Y$_4$As$_3$ (#166) by r2SCAN+rVV10 -> layer strain when freed 0.0 %, layer spacing in the crystal 13.07 Å, shortest contact between layers 3.93 Å
m-HfO$_2$, defect pair of C incorporated on the O sublattice and C incorporated on the O sublattice (CO–CO) by PBE0 (remark: C_O–C_O(+8) may not be converged; C_O–C_O(+6) may not be converged; the host may rearrange around C_O–C_O(+8); a level of C_O–C_O may be missing) -> transition level above valence band (+8/+6) 0.72 eV